1. Nb4 Si1 Zn1 [P4/mcc, No. 124]: rMS-RPBEl electronic density of states near the Fermi level (within about 0.4 eV) 0.702 states/eV per atom
2. Mo2 O6 V1 [P4_2/mnm, No. 136], neutral Mo antisite on the vanadium site, 36-site supercell, all Δμ = 0 relative to the elemental phases: r2SCAN defect formation energy 2.33 eV